Calculations on the etch step (*NH)2(*O)Si(OH) + HF(g) + HF(g) → (*NH)2SiF(OH) + *OH + HF(g) (HF breaking the Si-O back bond, with a second HF as the proton's relay) on a-Si₂N₂O with coverages of 1.7 nm⁻² for NH₂, 3.4 nm⁻² for OH and 3.4 nm⁻² for NH (at the silicon atom that originally has 1.62 and 1.66 Å Si-O bonds and 1.70 and 1.73 Å Si-N bonds, losing the 1.66 Å bond, 1.18 nm² per cell) with r2SCAN+rVV10 (remark: its edge-sharing tetrahedra may be unusually reactive; one patch of a glass that a learned potential made; one site of one small amorphous model; the surface is metastable, as it has a lower form) yield a zero-point vibrational energy (ZPVE) correction to the reaction energy, with reactants and products at infinite separation of 0.08 eV.
With r2SCAN+rVV10, we obtain for the reaction O-InCl2* + H2O → O-InCl(OH)* + HCl (co-reactant's ligand exchange; following O-H* + InCl3 → O-InCl2* + HCl; the grafted In is bonded to one O and one OH of the surface) on hydroxylated rutile SnO₂(110) with 4.7 on-top OH and 4.7 bridging OH per square nanometre (1.29 nm² supercell) (remark: other bonds change too; sensitive to the slab's thickness) a ZPE contribution to the overall reaction energy, with reactants and products both at infinite separation of -0.04 eV.
With r2SCAN+rVV10, we obtain for the etch step (*Si)(*SiH)2Si• + Br2(g) → (*Si)(*SiH)2SiBr + Br(g) (the dangling bond taking Br from Br2) on H-covered Si(110) with one adatom bound to each topmost Si (cell area 1.25 nm²) (remark: without the halogen atom's spin-orbit coupling) a zero-point vibrational energy (ZPVE) correction to the reaction energy, with reactants and products at infinite separation of 0.01 eV.
Calculations on the etch step (*O)3Si(OSi(CH3)3) + HF(g) + HF(g) → (*O)3SiF + HF(g) + Si(CH3)3(OH)(g) (HF replacing OSi(CH3)3, with a second HF as the proton's relay) on trimethylsilylated amorphous SiO₂ (2.1 OSi(CH3)3 nm⁻², 2.1 OH nm⁻²) (reaction site: Si, initial bonds to O: 1.59, 1.61, 1.65 and 1.65 Å, bond broken: 1.59 Å, cell area: 1.45 nm²) with r2SCAN+rVV10 (remark: one patch of a glass that a learned potential made; one site of one small amorphous model; the product has a lower form) yield a zero-point vibrational energy (ZPVE) correction to the reaction energy, with reactants and products at infinite separation of 0.07 eV.
Calculations on the reaction O-H* + AlCl3 → O-AlCl2* + HCl (first ligand exchange) on (0001) surface of α-Al₂O₃, hydroxylated with 5.1 terminal and 5.1 bridging OH per nm² (cell area 1.37 nm²) with r2SCAN+rVV10 yield a ΔE_ZPE of reaction, separated products minus separated reactants of -0.09 eV.
Calculations on the reaction O-H* + WF6 → O-WF5* + HF (first ligand exchange) on monoclinic HfO₂(1̄11) hydroxylated to 2.3 terminal OH/nm² and 2.3 bridging OH/nm², with 2.3 H₂O/nm² (cell area 1.31 nm²) with r2SCAN+rVV10 (remark: other bonds change too) yield a ΔE_ZPE of reaction, separated products minus separated reactants of -0.05 eV.
With r2SCAN+rVV10, we obtain for the reaction Si-Si + HCl → Si-Cl + H-Si of one molecule with one Si-Si bond in hydrogenated amorphous silicon, with 10% H (modelled as H12Si108) (at one 2.43 Å bond picked for a low product, with the attacked Si bonded to 4 Si, and the leaving Si to 4 Si at angles of 62°, 91° and 119° to the bond) (remark: a learned potential made the glass; some cells of the glass have a lower form; the molecule falls apart with no barrier) a ZPE-corrected minus uncorrected reaction energy (both measured from the free gas and the empty glass) of 0.07 eV.
With r2SCAN+rVV10, we obtain for the reaction Ga-O + CH3OH → Ga-OCH3 + H-O of one molecule with one Ga-O bond in amorphous InGaZnO4 (at one 1.85 Å bond picked as typical, with the attacked Ga bonded to 4 O, and the leaving O to 1 Ga, 1 Zn and 1 In at angles of 112° and 119° to the bond) (remark: a learned potential made the glass; other bonds change too; the molecule falls apart with no barrier; the attacked bond doesn't fully break) a ZPE-corrected minus uncorrected reaction energy (both measured from the free gas and the empty glass) of 0.15 eV.
With r2SCAN+rVV10, we obtain for the etch step (*N)2(*NH)SiF + HF(g) → (*N)(*NH)SiF2 + *NH (HF breaking the Si-N back bond (to *N)) on amorphous Si3N4 with 4.3 NH2 and 4.3 NH per nm² (at the Si that starts bonded to F at 1.61, N at 1.70, N at 1.78 and N at 1.82 Å, whose 1.78 Å bond breaks, 1.16 nm² cell) (remark: its edge-sharing tetrahedra may be unusually reactive; one patch of a glass that a learned potential made; one site of one small amorphous model; the surface is metastable, as it has a lower form) a ΔZPE of reaction, from isolated reactants to product of 0.15 eV.
With r2SCAN+rVV10, we obtain for the reaction Se-Se + HCl → Se-Cl + H-Se of one molecule with one Se-Se bond in amorphous GeSe2 (at one 2.34 Å bond picked for a low transition state and for a low product, with the attacked Se bonded to 1 Se and 1 Ge, and the leaving Se to 1 Se and 1 Ge at an angle of 101° to the bond) (remark: a learned potential made the glass; the attacked bond doesn't fully break; counted from a lower form of the glass) a ZPE-corrected minus uncorrected reaction energy (both measured from the free gas and the empty glass) of 0.04 eV.
Calculations on the reaction Ge-Se + HF → Ge-F + H-Se of one molecule with one Ge-Se bond in GeSe glass (single bond of length 2.37 Å chosen for a low saddle-point energy, nearest neighbours 2 Se and 2 Ge for the attacked Ge and 2 Ge for the leaving Se, angle at the latter 113°) with r2SCAN+rVV10 (remark: a learned potential made the glass; the attacked bond doesn't fully break) yield a ZPE-corrected minus uncorrected reaction energy (both measured from the free gas and the empty glass) of -0.01 eV.
Calculations on the reaction Sc-O + HF → Sc-F + H-O of one molecule with one Sc-O bond in Sc₂O₃ glass (at one representative 2.04 Å Sc–O bond, attacked Sc coordinated by 5 O, leaving O by 4 Sc at 88°, 89° and 134° to that bond) with r2SCAN+rVV10 (remark: a learned potential made the glass; other bonds change too; the molecule falls apart with no barrier; the attacked bond doesn't fully break) yield a ZPE-corrected minus uncorrected reaction energy (both measured from the free gas and the empty glass) of 0.12 eV.
Calculations on the reaction Br* + H* → HBr(g) (recombinative desorption) at facing atoms of two dimer rows (Si-Br and Ge-H) on otherwise clean Si(001)-2×1 (2.36 nm² cell) with r2SCAN+rVV10 (remark: a state with two lone dangling bonds may have a lower, spin-polarized form) yield a zero-point correction to ΔE_rxn to the separated products of -0.08 eV.
Calculations on the reaction O-H* + SiCl4 → O-SiCl3* + HCl (first ligand exchange) on hydroxylated wz-ZnO ((101̄0)) with surface densities of 3.0 terminal OH, 3.0 bridging OH and 3.0 H₂O per nm² (1.34 nm² supercell) with r2SCAN+rVV10 (remark: a surface atom is also pulled from its site) yield a ZPE contribution to the overall reaction energy, with reactants and products both at infinite separation of -0.13 eV.
Calculations on the reaction La-O + HCl → La-Cl + H-O of one molecule with one La-O bond in La₂O₃ glass (at one 2.78 Å bond picked for a low transition state and for a low product, with the attacked La bonded to 7 O, and the leaving O to 4 La at angles of 83°, 103° and 163° to the bond) with r2SCAN+rVV10 (remark: a learned potential made the glass; other bonds change too; the molecule falls apart with no barrier; counted from a lower form of the glass) yield a ZPE-corrected minus uncorrected reaction energy (both measured from the free gas and the empty glass) of 0.16 eV.
Calculations on the etch step (*Ge)Ge(OH)3 + H2O(g) → *GeH + Ge(OH)4(g) (H2O breaking the last Ge-Ge back bond; once the site has reacted with 2 H2O) on Ge(100)-2×1 with the dangling bond of every dimer atom saturated by one H (cell area 1.28 nm²) with r2SCAN+rVV10 (remark: may include the relief of strain in an etched pit) yield a zero-point vibrational energy (ZPVE) correction to the reaction energy, with reactants and products at infinite separation of -0.02 eV.